DFT results

compound, symmetry, case, functional, result
Heusler TiPd2Al, Fm-3m, -, r2SCAN, E_form -0.78 eV/atom
VFe intermetallic, "P4/mmm, #123", -, LDA (VWN), computed VBM–CBM gap 0.00 eV
Hf2WPt intermetallic, "P4/mmm, #123", -, PET-OMAD-S (machine-learned potential), average volume per atom 17.8 Å^3/atom
MgHg2S3 (magnesium mercury sulfide), "Cc, #9", uniaxial [010] strain of +1.2%, CAM-B3LYP, computed minimum vertical band gap 4.152 eV
BeCu2SiTeSe3, P1, -, r2SCAN, computed minimum vertical band gap 1.314 eV
Mn2P (manganese phosphide), "P6_3/mmc, #194", -, PET-OMat-S (machine-learned potential), lowest zone-center optical phonon frequency (negative if imaginary) 100.3 1/cm
Nb6AlGa intermetallic, "P-4m2, #115", -, r2SCAN, N(E) within ~0.4 eV of EF 1.170 states/eV per atom
Ga2In4N3As3, "P3m1, #156", (0001) in-plane biaxial strain of +2.25%, PET-OMat-S (machine-learned potential), strain energy Es 6.784 meV/atom; mean in-plane stress σ∥ (positive = tensile) 2.292 GPa